First-principles data

Ga on the Sn site (4-fold site) in BaIr2Sn2 (space group Cmme) (1-in-12 replacement) was studied in PBEsol, where its substitution energy E_sub equals 0.1 eV. LuScCl4Br2 (space group C2) was studied in PET-MAD-S 1.6+D3(BJ) (machine-learned potential), where its polycrystalline shear modulus in the Voigt-Reuss-Hill approximation equals 8.09 GPa, its VRH Young's modulus equals 20.66 GPa, its highest zone-center phonon frequency of the computed cell equals 304.3 cm-1, its energy relative to the composition-weighted average of ScCl2Br and LuCl2Br in their C2/m forms equals -3.274 meV per atom and its isotropic Poisson ratio (VRH) equals 0.276. Within WC, Ga2Al3P5 (space group Cm) is found to have an optical transition energy (median) of 4.511 eV. Within PBEsol, Rh3Ni (space group Fmmm) (remark: doubtful: it relaxed to a cell whose proportions differ from the given one's by over 8%) is found to have a C13 of 207.6 GPa, a C33 of 418.7 GPa, a C44 of 181.5 GPa, a maximum site-projected spin moment of 0.456 μ_B, an isotropic Poisson ratio (VRH) of 0.279 and a longitudinal wave speed cL in a polycrystal of 6.206 km s⁻¹.